First-principles data

We ran DFT-r2SCAN on HfZr₂ (P6/mmm) and found that its density is 8.82 g/cm³, its energy above competing phases is -18 meV/atom, its cohesive energy is 5.94 eV/atom and its states at Fermi level is 0.67 per eV per atom.
We ran DFT-r2SCAN on titanium orthosilicate (TiSiO₄) (I4₁/amd) and found that its energy of formation is -3.06 eV/atom.
When HfO2: the (−111) surface of monoclinic HfO2 with 2 Cl, 2 F and 2 H added, structure 6e8b1f is calculated with our DFT code (PBEsol), the energy from the start is -1.11 eV.
When PbFCl-type bismuth oxide bromide is calculated with DFT-HSE06, the calculated band gap is 3.04 eV. In the lab, BiOBr (P4/nmm) shows an optical gap of 2.64 eV (powder, indirect, diffuse reflectance Tauc plot).
We ran DFT-r2SCAN on TiV2Ru5Ge2 (R-3m) and found that its largest atomic moment is 0.81 μB, its magnetisation is 0.00 T, its size of the spin polarisation at Fermi level is 0.0 % and its lead of parallel spins over the best other order is -26.7 meV per magnetic atom.
When niobium-doped WSe₂ with a dopant concentration of 10^17.7 cm⁻³, annealed at 800 °C after growth at 1000 °C, an anion share of 0.5 and a hydrogen partial pressure of 10^−1.5 bar is calculated with VASP (PBEsol with hybrid band edges), the log10 of the holes per cm³ is 17.19, the acceptor level is 0.139 eV, the log10 of the solubility per cm³ is 20.80 and the supersaturation is -1.41 eV.
We ran r²SCAN+rVV10 on BaMgSbH (P3m1) and found that its density is 4.67 g/cm³, its energy above competing phases is -53 meV/atom and its cohesive energy is 3.21 eV/atom.
When Be₄Al₅B₁₁O₂₈ (P1) is calculated with DFT-r2SCAN, the energy of formation is -2.84 eV/atom.
When BaCaSb (I4/mmm) is calculated with DFT-PBE, the density is 4.36 g/cm³, the energy above competing phases is -58 meV/atom, the cohesive energy is 3.12 eV/atom and the states at Fermi level is 0.27 per eV per atom.
We ran r²SCAN+rVV10 on RbPaO₃ (Fd3̄m) and found that its volume is 19.1 Å³/atom.
When the NC–Si(NH)–O–Si–Br surface dimer under +1% strain is calculated with r²SCAN ΔSCF with a full core hole, the N 1s shift is -0.78 eV, the Si 2p shift of the left atom is 1.70 eV and the Si 2p shift of the right atom is 1.60 eV.
We ran our DFT code (PBE, 216 sites) on 3C-SiC:ClV⁺ with side Sn + Ge, back Sn and strain (%) = (−0.8, +2, 0) and found that its zero-field splitting D is 951.4 MHz, its rhombic splitting E is 38.0 MHz, its contact coupling a of ¹³C at C1 is 94.0 MHz and its dipolar coupling b of ¹³C at C1 is 18.8 MHz.
We ran DFT-r2SCAN on Ba2Ag2O3 (C2/m) and found that its net moment is 0.00 μB/atom.
We ran DFT-HSE06 on zinc-blende BePo (F-43m) and found that its energy of formation is -0.18 eV/atom.
When CsSiBr₃ (P2₁/m) is calculated with r²SCAN+rVV10, the volume is 36.2 Å³/atom.
When Ru: the Ru(0001) surface with 1 C, 1 Ru and 3 H added, structure 184bef is calculated with DFT-r2SCAN, the energy from the start is -0.09 eV.